{"formula": "IrCp(CO)2 adsorbed on Ir(211) precovered with 1.6 (Cp) per nm²", "case": "1.82 nm² cell", "xc": "RPBE//rev-vdW-DF2", "remark": "the same calculation in rev-vdW-DF2 missed its lab check on clean surfaces; an adsorbate's ring lies on the surface, and has nearly left its metal; a pose with a barely broken bond is lower; an adsorbed state may be short-lived; it may split as it lands", "change in adsorption energy from the clean surface (positive if weaker) [eV]": 0.51}
{"formula": "hydrogen adatom on C₆H₆-precovered molybdenum (321) (1.8 × 10¹⁴ C₆H₆ per cm²)", "case": "1.67 nm² cell", "xc": "RPBE//rev-vdW-DF2", "remark": "the same calculation in rev-vdW-DF2 missed its lab check on clean surfaces; the clean surface's cell may differ in width", "change in adsorption energy from the clean surface (positive if weaker) [eV]": 0.08}
{"formula": "Ni(tmeda)Cl2 adsorbed on Ni/Si-terminated NiSi(111) precovered with 5.2 Cl per nm²", "case": "1.54 nm² cell, tmeda: tetramethylethylenediamine", "xc": "rev-vdW-DF2", "remark": "this method missed its lab check on clean surfaces; the layer rearranges into a higher form than its reference, and a lower one may exist; it may split as it lands; the search may have missed a lower arrangement of the layer; it binds differently on the clean surface", "change in adsorption energy from the clean surface (positive if weaker) [eV]": 1.01}
{"formula": "SiH4 adsorbed on Si-terminated MnP-type RhSi(011) (axes b < a < c) precovered with 4.4 PF3 per nm²", "case": "1.58 nm² cell", "xc": "RPBE//rev-vdW-DF2", "remark": "the same calculation in rev-vdW-DF2 missed its lab check on clean surfaces; an adsorbed state may be short-lived; it may split as it lands; it binds differently on the clean surface", "change in adsorption energy from the clean surface (positive if weaker) [eV]": -0.01}
{"formula": "NbCl₅ on the Si-terminated (101̄2) surface of NbSi₂ precovered with 5.2 I/nm²", "case": "1.53 nm² cell", "xc": "r2SCAN+rVV10//rev-vdW-DF2", "remark": "the same calculation in rev-vdW-DF2 missed its lab check on clean surfaces; it may split as it lands; the clean surface was searched harder than the layer; it binds differently on the clean surface", "change in adsorption energy from the clean surface (positive if weaker) [eV]": 1.79}
{"formula": "CH₂ adsorbed on the (0001) surface of ruthenium precovered with 1.3 dmpd per nm²", "case": "1.59 nm² cell, dmpd: 2,4-dimethylpentadienyl", "xc": "rev-vdW-DF2", "remark": "this method missed its lab check on clean surfaces; the clean surface's cell may differ in width", "change in adsorption energy from the clean surface (positive if weaker) [eV]": 0.02}
{"formula": "CH₃CH₂I adsorbate on the Rh(111) slab with a pre-existing adlayer of 1.9 Cp rings/nm²", "case": "1.57 nm² cell", "xc": "optB88-vdW//rev-vdW-DF2", "remark": "the same calculation in rev-vdW-DF2 missed its lab check on clean surfaces; the clean surface's cell may differ in width", "change in adsorption energy from the clean surface (positive if weaker) [eV]": 0.17}
{"formula": "SiHCl2 adsorbed on Si-terminated tetragonal MoSi2(112) precovered with 2.4 (CH3)3CN per nm²", "case": "1.65 nm² cell", "xc": "r2SCAN+rVV10//rev-vdW-DF2", "remark": "the same calculation in rev-vdW-DF2 missed its lab check on clean surfaces; the layer rearranges into a higher form than its reference, and a lower one may exist; an adsorbed state may be short-lived; the clean surface's cell may differ in width", "change in adsorption energy from the clean surface (positive if weaker) [eV]": 0.46}
{"formula": "Ti(CH3CH(CH3)O)4 adsorbed on Si-terminated C54-TiSi2(111) precovered with 4.4 I per nm²", "case": "1.82 nm² cell", "xc": "optB88-vdW//rev-vdW-DF2", "remark": "the same calculation in rev-vdW-DF2 missed its lab check on clean surfaces; it binds differently on the clean surface", "change in adsorption energy from the clean surface (positive if weaker) [eV]": 1.12}
{"formula": "PtCl₂(CO)₂ adsorbed on Si-terminated PtSi(011) (axes b < a < c) precovered with 5.7 I per nm²", "case": "1.58 nm² cell", "xc": "RPBE//rev-vdW-DF2", "remark": "the same calculation in rev-vdW-DF2 missed its lab check on clean surfaces; the surface itself rearranges; it may split as it lands; a pose with a barely broken bond is lower; an adsorbed state may be short-lived; the clean surface was searched harder than the layer; it binds differently on the clean surface", "change in adsorption energy from the clean surface (positive if weaker) [eV]": 0.39}
{"formula": "SiH₃SiH₂ adsorbed on silicon-terminated Mo₃Si(110) after deposition of 8.9 at./nm² of silicon", "case": "1.35 nm² cell", "xc": "rev-vdW-DF2", "remark": "this method missed its lab check on clean surfaces; an adsorbate has partly split", "change in adsorption energy from the clean surface (positive if weaker) [eV]": 1.06}
{"formula": "H* on Al/Ni-terminated NiAl(110) with 4.9 Al(CH₃)* per nm²", "case": "1.64 nm² cell", "xc": "RPBE//rev-vdW-DF2", "remark": "the same calculation in rev-vdW-DF2 missed its lab check on clean surfaces; the clean surface's cell may differ in width", "change in adsorption energy from the clean surface (positive if weaker) [eV]": 0.17}
{"formula": "Al(CH3)3 adsorbed on Al-terminated RuAl(100) precovered with 3.1 (Cp) per nm²", "case": "1.61 nm² cell", "xc": "r2SCAN+rVV10//rev-vdW-DF2", "remark": "the same calculation in rev-vdW-DF2 missed its lab check on clean surfaces; the clean surface's cell may differ in width; it binds differently on the clean surface", "change in adsorption energy from the clean surface (positive if weaker) [eV]": 0.98}
{"formula": "atomic H adsorbed on Co/Si-terminated CoSi(100) precovered with 1.3 iPr-amd per nm²", "case": "1.56 nm² cell, iPr-amd: N,N'-diisopropylacetamidinate", "xc": "rev-vdW-DF2", "remark": "this method missed its lab check on clean surfaces; the clean surface's cell may differ in width", "change in adsorption energy from the clean surface (positive if weaker) [eV]": -0.02}
{"formula": "SiH₃SiHSiH₃ on PF₃-covered, Si-terminated CoSi₂(111) (PF₃ coverage 1.8 nm⁻²)", "case": "1.12 nm² cell", "xc": "r2SCAN+rVV10//rev-vdW-DF2", "remark": "the same calculation in rev-vdW-DF2 missed its lab check on clean surfaces; an adsorbed state may be short-lived; a bond is so stretched that an adsorbate may be little more than its pieces", "change in adsorption energy from the clean surface (positive if weaker) [eV]": 0.68}
{"formula": "Al(CH₃)₃ on the Al-terminated (110) surface of Al₃Ta precovered with 7.2 Br/nm²", "case": "1.4 nm² cell", "xc": "optB88-vdW//rev-vdW-DF2", "remark": "the same calculation in rev-vdW-DF2 missed its lab check on clean surfaces; the surface itself rearranges; the layer rearranges into a lower form than its reference; an adsorbed state may be short-lived; the layer has a lower arrangement that the search missed; may include a further rebuilding of the surface; it binds differently on the clean surface", "change in adsorption energy from the clean surface (positive if weaker) [eV]": 0.43}
{"formula": "Si2H6 adsorbed on Ru/Si-terminated CsCl-type RuSi(110) precovered with 13.4 O per nm²", "case": "0.97 nm² cell", "xc": "optB88-vdW//rev-vdW-DF2", "remark": "the same calculation in rev-vdW-DF2 missed its lab check on clean surfaces; the surface itself rearranges; it may split as it lands; an adsorbate has partly split; the layer has a lower arrangement that the search missed; may include a further rebuilding of the surface; it binds differently on the clean surface", "change in adsorption energy from the clean surface (positive if weaker) [eV]": 2.01}
{"formula": "Cu(P(CH3)3)(acac) adsorbed on Al-terminated θ-CuAl2(001) precovered with 5.5 CH3 per nm²", "case": "1.83 nm² cell, acac: acetylacetonate", "xc": "RPBE//rev-vdW-DF2", "remark": "the same calculation in rev-vdW-DF2 missed its lab check on clean surfaces; the surface itself rearranges; the layer rearranges into a higher form than its reference, and a lower one may exist; it may split as it lands; a bond is so stretched that an adsorbate may be little more than its pieces; the clean surface was searched harder than the layer", "change in adsorption energy from the clean surface (positive if weaker) [eV]": 2.15}
{"formula": "Ti(N(CH3)2)2Cl2 adsorbed on Al-terminated Al3Ti(110) precovered with 7.1 CH3 per nm²", "case": "1.4 nm² cell", "xc": "RPBE//rev-vdW-DF2", "remark": "the same calculation in rev-vdW-DF2 missed its lab check on clean surfaces; an adsorbed state may be short-lived; the layer has a lower arrangement that the search missed; the layer is metastable; it binds differently on the clean surface", "change in adsorption energy from the clean surface (positive if weaker) [eV]": 0.37}
{"formula": "IrCl(CO)₃ adsorbed on (110)-oriented, Al/Ir-terminated IrAl after predeposition of 3.9 Al atoms per nm²", "case": "1.02 nm² cell", "xc": "RPBE//rev-vdW-DF2", "remark": "the same calculation in rev-vdW-DF2 missed its lab check on clean surfaces; an adsorbed state may be short-lived; it may split as it lands; the clean surface was searched harder than the layer", "change in adsorption energy from the clean surface (positive if weaker) [eV]": -0.69}
{"formula": "ScI₃ on Al/Sc-terminated Al₃Sc(111) with 5.2 preadsorbed C₂H₅ per nm²", "case": "1.16 nm² cell", "xc": "rev-vdW-DF2", "remark": "this method missed its lab check on clean surfaces; it binds differently on the clean surface", "change in adsorption energy from the clean surface (positive if weaker) [eV]": 2.20}
{"formula": "atomic Si adsorbed on Ni-terminated δ-Ni2Si(100) (axes b < a < c) precovered with 3.8 SiCl per nm²", "case": "1.05 nm² cell", "xc": "rev-vdW-DF2", "remark": "this method missed its lab check on clean surfaces; the surface itself rearranges", "change in adsorption energy from the clean surface (positive if weaker) [eV]": -0.06}